First-principles data

r2SCAN+rVV10 run on bare β-Ga2O3(010), C atom (bonded to 3 H and O) of intact adsorbed MeOH, coverage 0.73 per nm² (remark: the surface is metastable, as it has a lower form) finished: bond length C-H = 1.09 Å, bond length C-O = 1.44 Å, height above the adsorbate-free surface's top heavy atom = 2.5 Å
r2SCAN+rVV10 run on fully NH-covered TiN(111), with NH on the N sites that continue the bulk lattice, C atom (in C9H21O3Ti; bonded to H, O and 2 C; one of 3 alike) of the adsorbed product of the step N-H* + Ti(OiPr)4 → N-Ti(OiPr)3* + iPrOH, coverage 1.08 per nm² (remark: an idealized termination; the product may have lower forms) finished: bond length C-H = 1.10 Å, bond length C-O = 1.41 Å, bond length C-C = 1.52 Å, height above the adsorbate-free surface's top heavy atom = 3.6 Å
r2SCAN+rVV10 run on clean β-Si3N4(0001) surface, C atom (bonded to 3 H and Si; one of 3 alike) of intact adsorbed SiHMe3, coverage 0.67 per nm² (remark: the surface is metastable, as it has a lower form; at best metastable, as a reacted form is lower) finished: bond length C-H = 1.09 Å, bond length C-Si = 1.85 Å, height above the adsorbate-free surface's top heavy atom = 2.5 Å
r2SCAN+rVV10 run on bare (110) surface of rutile TiO2, C atom (in CH3; bonded to 3 H, and to Ti of the surface) of the adsorbed product of the step InMe3 → InMe2* + Me*, coverage 0.87 per nm² (remark: the product may have lower forms) finished: bond length C-H = 1.09 Å, bond length C-Ti (to the surface) = 2.07 Å, height above the adsorbate-free surface's top heavy atom = 1.2 Å
r2SCAN+rVV10 run on Si0.5Ge0.5(100)-(2×1) slab whose dimer atoms each carry one Cl, C atom (in C6H16NSi; bonded to 3 H and C; one of 4 alike) of reacted SiH3(NiPr2) (split into C6H16ClNSi (with Cl from the slab, with no bond to the surface) and H (on Ge)), coverage 0.82 per nm² (remark: one random arrangement of the alloy; other products may be lower) finished: bond length C-H = 1.09 Å, bond length C-C = 1.53 Å, height above the adsorbate-free surface's top heavy atom = 2.9 Å
r2SCAN+rVV10 run on uncovered (0001) face of ruthenium, C atom (bonded to H and 2 C, and to 2 Ru of the surface) of intact adsorbed ZrCp(NMe2)3, coverage 0.99 per nm² (remark: partly dissociated, with a bond stretched by over 18%) finished: bond length C-H = 1.08 Å, shortest bond length C-C = 1.45 Å, longest bond length C-C = 1.46 Å, shortest bond length C-Ru (to the surface) = 2.43 Å, longest bond length C-Ru (to the surface) = 2.52 Å, height above the adsorbate-free surface's top heavy atom = 2.1 Å
r2SCAN+rVV10 run on bare CoSi2(111), ending in a Si-Co-Si trilayer, C atom (bonded to H, 2 C and Zr) of intact adsorbed ZrCp(NMe2)3, coverage 0.91 per nm² (remark: partly dissociated, with a bond stretched by over 18%) finished: bond length C-H = 1.09 Å, bond length C-C = 1.45 Å, bond length C-Zr = 2.47 Å, height above the adsorbate-free surface's top heavy atom = 4.3 Å